{"formula": "Ir3Sn3B", "sg": "P-62m", "xc": "DFT (r2SCAN)", "ΔH_f [eV/atom]": -0.07}